{"formula": "Ca2Pd6As3", "sg": "P-62m", "xc": "MGGAC", "theoretical bandgap [eV]": 0.00}
{"formula": "KCdBiCl6 (11-20) surface", "sg": "P312", "case": "3.5 Å thick film", "xc": "DFT-r2SCAN", "theoretical bandgap [eV]": 3.24}
{"formula": "Rb4K4Ag4As3P", "sg": "Cm", "xc": "DFT-HSE06", "theoretical bandgap [eV]": 1.77}
{"formula": "La4YAu5", "sg": "P4/mmm", "xc": "BEEF-vdW", "theoretical bandgap [eV]": 0.00}
{"formula": "BaTeS3", "sg": "Pnma", "xc": "HISS", "theoretical bandgap [eV]": 3.12}
{"formula": "InAlAsSb (11-20) surface", "sg": "P3m1", "case": "6.5 Å thick film", "xc": "DFT-HSE06", "theoretical bandgap [eV]": 1.18}
{"formula": "BaPt2Zn2 (100) surface", "sg": "I4/mmm", "case": "6.5 Å thick film", "xc": "DFT-HSE06", "theoretical bandgap [eV]": 0.00}
{"formula": "Mg3TiNi4 (110) surface", "sg": "P4/mmm", "case": "10.5 Å thick film", "xc": "DFT-HSE06", "theoretical bandgap [eV]": 0.00}
{"formula": "Nb3ReSe8", "sg": "Cm", "case": "freestanding sheet, thickness 1 layer", "xc": "mBEEF", "theoretical bandgap [eV]": 0.34}
{"formula": "CoNi2Zn (11-20) surface", "sg": "R-3m", "case": "7.5 Å thick film", "xc": "DFT-HSE06", "theoretical bandgap [eV]": 0.00}
{"formula": "CuAuSn (110) surface", "sg": "F-43m", "case": "4.3 Å thick film", "xc": "DFT-HSE06", "theoretical bandgap [eV]": 0.00}
{"formula": "CdZnS2", "case": "(110) film, about 10 Å thick ({21-30} on the underlying hexagonal axes), with Se for the outermost S", "xc": "HISS", "theoretical bandgap [eV]": 2.93}
{"formula": "LaNi2Zn5 (010) surface", "sg": "Immm", "case": "7.2 Å thick film", "xc": "mBEEF", "theoretical bandgap [eV]": 0.00}
{"formula": "NbWMo", "case": "(110)-cut slab, thickness ≈ 8 Å, indexed as {10-10} in the underlying hexagonal cell", "xc": "DFT-HSE06", "theoretical bandgap [eV]": 0.00}
{"formula": "Sc2ZrZn", "case": "(110)-cut slab, approximately 9 Å thick, indexed in the ordered unit cell, with Y on the outermost Sc sites", "xc": "mTASK", "theoretical bandgap [eV]": 0.00}
{"formula": "CaFePC", "sg": "P4/nmm", "xc": "DFT-HSE06", "theoretical bandgap [eV]": 0.00}